{"formula": "IGZO glass (In:Ga:Zn = 72:23:5)", "xc": "r²SCAN with HSE06's shift", "remark": "a learned potential made the glass", "n(633 nm)": 2.086}